Calculated properties

formula & space group & system & functional & remark & formation enthalpy [eV] \\
\hline
MgCu2SbS4 & I-42m & neutral Cu vacancy, 32-atom cell, from the pure elements & r²SCAN & - & 0.5 \\
Ca$_{2}$MgNi$_{2}$ & P4/mbm & neutral vacancy on the nickel sublattice, 30-atom cell, from the pure elements & LDA & doubtful: it includes the strain energy of another functional's geometry & 0.1 \\
CoPt4Ni3Si4 & Pm & neutral Pt vacancy (12-fold site), 24-atom cell, from the pure elements & optB88-vdW & doubtful: it includes the strain energy of another functional's geometry & 0.7 \\
Mn$_{2}$CuGe & P4/mmm & neutral vacancy on the copper sublattice, 32-atom cell, from the pure elements & r²SCAN & - & 0.8 \\
TiCo$_{7}$ & Fm$\bar{3}$m & neutral vacancy on the titanium sublattice, 32-atom cell, Ti-rich & GGA-PBEsol & doubtful & 2.7 \\
TiMo$_{3}$S$_{7}$Te & P3m1 & neutral molybdenum antisite on the sulfur site (site 6 of 7), 36-atom cell, from the pure elements & HSE & doubtful: it includes the strain energy of another functional's geometry & 4.9 \\
CaMoO$_{4}$ & I4$_{1}$/amd & neutral vacancy on the molybdenum sublattice, 48-atom cell, from the pure elements & r²SCAN & - & 16.6 \\
Ta4SiC2 & Cmcm & neutral Ta vacancy (4-fold site), 42-atom cell, from the pure elements & r²SCAN+SOC & - & 3.6 \\
LaAg5 & F-43m & neutral N interstitial, 24-atom cell, La-rich & r²SCAN & - & 0.9 \\
Ba2CuGe3 & Fmmm & neutral Ge vacancy (site 2 of 2), 24-atom cell, from the pure elements & HSE & doubtful: it includes the strain energy of another functional's geometry & 2.0 \\
Sr$_{3}$Au$_{4}$Al$_{2}$ & C2/m & neutral interstitial gold, 27-atom cell, from the pure elements & BEEF-vdW & doubtful: it includes the strain energy of another functional's geometry & 0.6 \\
LaRh$_{2}$P$_{2}$ & P3$_{2}$21 & neutral interstitial rhodium, 30-atom cell, from the pure elements & r²SCAN & - & 0.4 \\
W$_{3}$Mo$_{2}$S$_{5}$Se$_{5}$ & Cm & neutral sulfur antisite on the selenium site (site 2 of 5), 30-atom cell, from the pure elements & PET-OMat-S+D3(BJ) (machine-learned potential) & - & -0.5 \\
Ga$_{2}$AlBAs$_{4}$ & Cm & neutral copper in an interstitial position, 48-atom cell, from the pure elements & r²SCAN+D4 & - & 2.0 \\
NbMo$_{3}$S$_{4}$Se$_{4}$ & Pmm2 & neutral selenium antisite on the molybdenum site (site 1 of 3), 24-atom cell, from the pure elements & PET-MAD-S 1.6 (machine-learned potential) & doubtful: it includes the strain energy of another functional's geometry & 5.7 \\
Zn$_{7}$SeTe$_{6}$ & R3m & neutral vacancy on the tellurium sublattice (site 5 of 6), 42-atom cell, from the pure elements & MS1 & doubtful: it includes the strain energy of another functional's geometry & 3.2 \\